DFT results

## hexagonal tantalum diboride
r2SCAN results
D(E) averaged from about 0.4 eV below to about 0.4 eV above E_F: 0.301 states/eV per atom

## ZrNbCN (P3m1), Pb substituting for Zr (site 3 of 3), 1 in 12
r2SCAN results
D(E) averaged from about 0.4 eV below to about 0.4 eV above E_F: 0.276 states/eV per atom

## Pd₂Ge (I4/mmm), neutral antisite Pd on the Ge sublattice, 24-site supercell
mBEEF results
D(E) averaged from about 0.4 eV below to about 0.4 eV above E_F: 0.360 states/eV per atom

## C14 Nb₂Ni₃Si
vdW-DF3-opt2 results
D(E) averaged from about 0.4 eV below to about 0.4 eV above E_F: 1.274 states/eV per atom

## BaCuSn (P6̄m2), substitutional Ag impurity at the Cu site, 1 in every 8 substituted
PBEsol results
D(E) averaged from about 0.4 eV below to about 0.4 eV above E_F: 0.738 states/eV per atom

## SrNi₂Si₂N (I4/mmm), neutral antisite Si on the Ni sublattice, 30-site supercell
HSE06 results
D(E) averaged from about 0.4 eV below to about 0.4 eV above E_F: 0.256 states/eV per atom

## Nb₂Pd (P4/nmm), substitutional Li impurity at the Pd site, 1 in every 8 substituted
HSE12s results
D(E) averaged from about 0.4 eV below to about 0.4 eV above E_F: 0.678 states/eV per atom

## BaCa₂Au₂ (Cmc2₁)
HSE06 results
D(E) averaged from about 0.4 eV below to about 0.4 eV above E_F: 0.582 states/eV per atom

## Sr₃MgP (Pm3̄m), substitutional Sb impurity at the P site, 1 in every 8 substituted
PBEsol results
D(E) averaged from about 0.4 eV below to about 0.4 eV above E_F: 0.913 states/eV per atom

## ZrAuGaSn (Pmmm), substitutional Zn impurity at the Ga site, 1 in every 8 substituted
PBEsol results
D(E) averaged from about 0.4 eV below to about 0.4 eV above E_F: 0.417 states/eV per atom

## Ti₅Se₄ (I4/m), substitutional Bi impurity at the Ti site (7-fold site), dopant: Bi, 20%
HISS results
D(E) averaged from about 0.4 eV below to about 0.4 eV above E_F: 0.317 states/eV per atom

## ZrSc3Co8Al4 (Pm-3m)
HSE06 results
D(E) averaged from about 0.4 eV below to about 0.4 eV above E_F: 0.413 states/eV per atom
maximum local spin moment: 1.674 μB

## Zr₄SnSe₅Te₅ (P3m1), neutral Se vacancy (site 2 of 5), 45-site supercell
r2SCAN+D3(BJ) results
D(E) averaged from about 0.4 eV below to about 0.4 eV above E_F: 0.311 states/eV per atom

## Ru2PtNiAl4 (P4/mmm), Co substituting for Ni, 1 in 4
r2SCAN results
D(E) averaged from about 0.4 eV below to about 0.4 eV above E_F: 0.288 states/eV per atom
spin polarisation of the electronic states near the Fermi level: 0.05 %
total magnetization of the cell: 0.932 μB
maximum local spin moment: 1.116 μB

## Mg₂Pd₈Zn (P4/mmm), substitutional Au impurity at the Mg site, dopant: Au, 12.5%
r2SCAN results
D(E) averaged from about 0.4 eV below to about 0.4 eV above E_F: 0.710 states/eV per atom

## CaZn₁₁ (I4₁/amd), substitutional Cd impurity at the Zn site (site 1 of 3), 1 in every 22 substituted
LDA results
D(E) averaged from about 0.4 eV below to about 0.4 eV above E_F: 0.199 states/eV per atom

## RhSn₂ (I4/mcm)
HSE06 results
D(E) averaged from about 0.4 eV below to about 0.4 eV above E_F: 0.288 states/eV per atom

## Zr₂₀AlSn₁₁ (Amm2)
PBEsol results
D(E) averaged from about 0.4 eV below to about 0.4 eV above E_F: 0.630 states/eV per atom

## Mn₅Ir (P6̄2m), substitutional Ni impurity at the Mn site (next to 2 Ir and 10 Mn), 1 in every 30 substituted
HSE03 results
D(E) averaged from about 0.4 eV below to about 0.4 eV above E_F: 0.923 states/eV per atom

## ScTiNi (Pnma)
HISS results
D(E) averaged from about 0.4 eV below to about 0.4 eV above E_F: 0.402 states/eV per atom

## HfV₈Mo₃ (P3m1)
PBEsol results
D(E) averaged from about 0.4 eV below to about 0.4 eV above E_F: 0.830 states/eV per atom

## CaAu₈Al₄ (C2/m), substitutional Ge impurity at the Al site, 1 in every 8 substituted
HSE06 results
D(E) averaged from about 0.4 eV below to about 0.4 eV above E_F: 0.261 states/eV per atom

## Sr₂CaIr (Pnma), substitutional Fe impurity at the Ir site, 1 in every 8 substituted
r2SCAN results
D(E) averaged from about 0.4 eV below to about 0.4 eV above E_F: 0.564 states/eV per atom
spin polarisation of the electronic states near the Fermi level: 2.68 %
total magnetization of the cell: 2.291 μB
maximum local spin moment: 2.945 μB

## Zr₆BI₁₂ (R3̄), substitutional Pb impurity at the Zr site, 1 in every 12 substituted
BEEF-vdW results
remark: doubtful: the average over energy may be far from the value at the Fermi level itself, and can even change the other way
D(E) averaged from about 0.4 eV below to about 0.4 eV above E_F: 0.140 states/eV per atom